## amorphous InGaZnO4 (cooled at 270 K/ps), O atom (bonded to 2 Ga and 1 Zn; 2.84 Å from the defect) at interstitial H (charge -1; as a hydroxyl; nearest metals Ga at 2.6 Å, Zn at 2.6 Å, Ga at 2.7 Å, Zn at 2.7 Å and In at 3.0 Å)
DFT (r2SCAN) results
remark: such values missed their lab check; a learned potential made the glass; it may ionize in a larger cell; metals trap two of the electrons, and in HSE06 such forms are almost never as stable as charge +1; includes a lasting rearrangement of the glass
NQCC C_Q for ¹⁷O: 5.84 MHz
electric-field-gradient (EFG) asymmetry η: 0.18